formula  symmetry  system  functional  remark  result
rhombohedral BInNSb  R3m, No. 160  -  DFT-PBEsol  -  DOS near EF (about ±0.4 eV) 0.129 states/eV per atom
cubic AlIrMo₆  Pm-3, No. 200  superlattice with 1/1 periodicity  DFT-r2SCAN  doubtful  DOS near EF (about ±0.4 eV) 0.797 states/eV per atom
Li2Ag3Au3  P-6m2  1 + 1 superlattice  DFT-PBEsol  -  DOS near EF (about ±0.4 eV) 0.264 states/eV per atom
monoclinic CoFePSSb₂  Pm, No. 6  superlattice with 1/1 periodicity  DFT-PBEsol  -  DOS near EF (about ±0.4 eV) 0.432 states/eV per atom; spin polarization around the Fermi energy -23.13 %; largest atomic spin magnetic moment 0.794 Bohr magnetons
rhombohedral Mo₂OP₂  R-3m, No. 166  -  BLYP  -  DOS near EF (about ±0.4 eV) 0.720 states/eV per atom; highest Gamma-point phonon wavenumber of the calculated cell 487.0 cm^-1
AuCu3-type Sn₃Th  -  -  SCAN  -  DOS near EF (about ±0.4 eV) 0.665 states/eV per atom
WGe2  I4/mmm  -  DFT-PBEsol  -  DOS near EF (about ±0.4 eV) 0.258 states/eV per atom
hexagonal MoN₄Ta₂W  P-6m2, No. 187  superlattice with 1/1 periodicity  DFT-r2SCAN  -  DOS near EF (about ±0.4 eV) 0.413 states/eV per atom
monoclinic GePdPtSi  Pm, No. 6  superlattice with 1/1 periodicity  WC  -  DOS near EF (about ±0.4 eV) 0.272 states/eV per atom
orthorhombic CoFeNi₂Pt₄  Pmmm, No. 47  superlattice with 1/1 periodicity  DFT-r2SCAN  -  DOS near EF (about ±0.4 eV) 0.787 states/eV per atom; spin polarization around the Fermi energy -54.83 %; largest atomic spin magnetic moment 3.331 Bohr magnetons
AlCdC2Ni6  P4/mmm  1 + 1 superlattice  DFT-PBEsol  -  DOS near EF (about ±0.4 eV) 0.536 states/eV per atom
monoclinic N₂TiZr  C2/m, No. 12  -  optB86b-vdW  -  DOS near EF (about ±0.4 eV) 0.416 states/eV per atom
trigonal AsCoNiP  P-3m1, No. 164  superlattice with 4/4 periodicity  DFT-PBEsol  -  DOS near EF (about ±0.4 eV) 0.624 states/eV per atom
B1 zirconium nitride  -  -  vdW-DF-cx  -  DOS near EF (about ±0.4 eV) 0.328 states/eV per atom
monoclinic C₂GePb₄Si  Pm, No. 6  superlattice with 1/1 periodicity  DFT-PBE  -  DOS near EF (about ±0.4 eV) 0.248 states/eV per atom
InSn  P4/nmm  2 + 2 superlattice  DFT-PBE  -  DOS near EF (about ±0.4 eV) 0.466 states/eV per atom; Drude plasma energy ħω_p averaged over directions 8.512 eV; in-plane Drude plasma frequency 8.716 eV; ωp ∥ c 8.089 eV; direction-averaged ρλ 9.146 10⁻¹⁶ Ω m²; ab-plane ρ × λ 8.734 10⁻¹⁶ Ω m²